When wurtzite AlN:B with 25% cation substitution and B columns running along the c axis (Al36B12N48 periodic cell, no epitaxial constraint, relaxed lattice, free of domain walls) is calculated with r2SCAN (remark: not checked against measurements), the 33 component of the piezoelectric stress tensor e is 1.12 C/m², the 31 component of the piezoelectric stress tensor e is -0.44 C/m², the 15 component of the piezoelectric stress tensor e is -0.11 C/m² and the effective piezoelectric stress coefficient e31,f of a clamped film is -0.81 C/m². When the reaction [C5H7O2]* + MoCl5 → Cl* + [C5H7O2]MoCl4* at a full inhibitor layer of acetylacetone (enol) (bound by Hacac + OH* → C5H7O2* + H2O; 3.3 per nm²), less one molecule per cell, on a-HfO2 with an OH site density of 6.7 sites/nm² (1.19 nm² supercell) is calculated with optB88-vdW//r²SCAN+rVV10 (remark: not checked against measurements; its electronic state is in doubt; one patch of a glass that a learned potential made), the energy of the transition state with respect to the separated reactants is 0.03 eV and the barrier height measured from the adsorbed state is 1.00 eV. We ran rev-vdW-DF2 on ZnMe2 adsorbed on bare W(110) (coverage 0.88 per nm², intact) (remark: the same calculation in r2SCAN+rVV10 missed its lab check; at best metastable, as a reacted form is lower in r2SCAN+rVV10) and found that its adsorbate binding energy Eb (more negative = stronger binding) is -1.35 eV. We ran HSE06-D3(BJ)//r²SCAN+rVV10 on the etch step *ZrF4 + *O + HF(g) + H2O(g) → *ZrF4-F + *O-H + H2O(g) (HF splitting its H-F bond over ZrF4 and O, with H2O as the proton's relay) on fluorinated monoclinic ZrO2(-111), with 18.0 F per nm² (at a site with one Zr that starts bonded to O at 1.97, O at 1.99, O at 2.24, F at 2.02, F at 2.07, F at 2.16 and F at 2.36 Å, 1.33 nm² cell) (remark: not checked against measurements; a barrierless path may exist; a better way to the gas may need less; a higher saddle may lie on the way; no saddle was found; the surface is metastable, as it has a lower form) and found that its activation energy barrier with the start of the path taken as zero is 2.31 eV. We ran r2SCAN on ZnO (P63mc) with Al on 2.78% of the Zn sites (1.2×10²¹ cm⁻³) (periodic array of neutral dopants, at the undoped r2SCAN lattice, no spin-orbit coupling) (remark: the same calculation in HSE06 missed its lab check) and found that its Drude effective mass in the c direction of the dopant-free host with the same number of electrons in rigid bands is 0.457 m_e and its m*_opt ⊥ c (undoped host, rigid bands, same n) is 0.477 m_e. When the reaction Al(TMEDA)* + 3 F* → Al vacancy + AlF3(TMEDA)(g) (TMEDA = tetramethylethylenediamine) at a top Al atom (originally bonded to 2 O and 2 F) on a-Al2O3 with 7.2 F/nm² (1.11 nm² surface cell) is calculated with rev-vdW-DF2//r²SCAN+rVV10 (remark: not checked against measurements; one patch of a glass that a learned potential made; the surface is metastable, as it has a lower form), the energy to desorb the etch product is 2.71 eV. When O interstitial in a TiN(001)/amorphous ZrO2/TiN(001) stack with 5.2 additional O per nm² (interface #1, 1.9 Å from the electrode's outermost atomic layer, 8.6×10¹³/cm²) is calculated with HSE06 (remark: one site in one model), the number of electrons the electrode gains from the defect, from Bader analysis is -0.94 and the net atomic charge of O from Bader analysis is -1.25 e. We ran ωB97M-V/SMD//B3LYP-D4 on the aqueous cleavage of the Si-O bond of Si(OSiH3)3-OH (a cluster model of SiO2) by two HF (3 further explicit waters, etchant at 1 mol/L, its parts already together, associative path) (remark: this method missed its lab check) and found that its ΔEel(separated reactants → product complex) is -56.0 kJ mol⁻¹. We ran HSE06 on a vacancy of O in bixbyite In2O3 (Ia-3) (charge +1, spin 1/2, about C1 symmetry, nucleus: In with 5 O at 2.07 to 2.20 Å, 3.56 Å from the atom with the most spin) (remark: probably depends on the cell's size; the isotropic part lacks core polarization) and found that its principal ¹¹⁵In hyperfine coupling constant of smallest magnitude is 495 MHz, its indium-115 hyperfine tensor eigenvalue with the second-largest absolute value is 496 MHz and its largest-magnitude principal value of the ¹¹⁵In hyperfine tensor is 516 MHz. When N diffusion into the Rh(111) surface (10.6 nitrogen adatoms per square nanometer (6 per cell), all left on the surface but the most weakly bound, which moves from its best surface site to its best buried site no deeper than 2.15 Å) is calculated with rev-vdW-DF2 (remark: not checked against measurements; metastable, as a structure with two adatoms bonded lies lower; the saddle leads to a state with a displaced host atom), the Ea (overall, without ZPE) is 1.07 eV, the shift in activation energy due to zero-point vibrations is -0.01 eV and the pre-exponential factor at 300 °C is 6.9e+12 s⁻¹. When polar orthorhombic (Pca21) Hf0.5Zr0.5O2 with Y on 12.5% of the cation sites and Nb on 12.5% of the cation sites (zero external stress, single Hf12Zr12Y4Nb4O64 SQS cell, concerted ferroelectric switching by O migration across the cation layers via Pbcm) is calculated with HSE06 on r²SCAN+rVV10 geometries (remark: not checked against measurements), the polarisation switching barrier is 156.3 meV per formula unit. We ran HSE06 on r²SCAN+rVV10 geometries on a vacuum-separated Hf0.5Zr0.5O2 (110) slab containing 6 cation planes and constructed from the tetragonal structure (space group P42/nmc) (alternating Hf/Zr planes, coverage of 2 O_ads (peroxo) per 26 Å² per side, indexed to a 3.6 × 3.6 × 5.2 Å cell) (remark: not checked against measurements; it may have no barrier to the lower form; only metastable; the k-mesh can miss a band edge) and found that its ionisation potential averaged over the two faces is 8.86 eV, its electron affinity referenced to the mean vacuum level of the two surfaces is 4.55 eV and its calculated Eg (counting any surface states) is 4.31 eV. When an isolated neutral Al–La atom pair (sign convention: + for a positive La end, state: lowest found) is calculated with scalar-relativistic r²SCAN, the net electric dipole at a pair distance of 2 Å is 6.08 D, the net electric dipole at a pair distance of 2.2 Å is 6.14 D and the net electric dipole at a pair distance of 2.4 Å is 2.87 D. When the band of the O-H stretch of weakly hydrogen-bonded OH bonded to Si (2 modes per cell) at the reacting site before the step O-H* + HfBr4 → O-HfBr3* + HBr on α-cristobalite SiO2(101) with 4.9 single silanols per nm² (1.6 nm² cell) is calculated with PBEsol (remark: not checked against measurements), the IR intensity per cell with the field normal to the surface is 29 km/mol. We ran PBEsol on the band of the rock of CH3 bonded to three Ru (the lower in wavenumber of 2 such; one mode per cell) at the reacting site before the step Me* + H* → CH4 (earlier: CH4 dissociates at a bond to H) on bare Ru(0001) (1.0 nm² cell) (remark: not checked against measurements) and found that its IR intensity per cell with the field normal to the surface is 0.6 km/mol. When an O vacancy (charge +1; the missing O was bonded to 1 Ga and 3 Zn; nearest metals Zn at 1.4 Å, Zn at 2.1 Å, Zn at 2.2 Å, Ga at 2.3 Å and Zn at 3.4 Å) in amorphous Ga-Zn oxide (Ga:Zn = 1:5) is calculated with LAK on r²SCAN geometries (remark: not checked against measurements; a learned potential made the glass; this form is never the stable one in HSE06), the standard deviation σ of the entire In, Ga and H hyperfine pattern in ESR is 2.9 mT, the square root of the second central moment of the full EPR spectrum due to In, Ga and H hyperfine interactions without the nucleus contributing most is 2.2 mT and the effective fraction of the ~150-atom cell over which the spin is delocalised (participation ratio) is 0.064.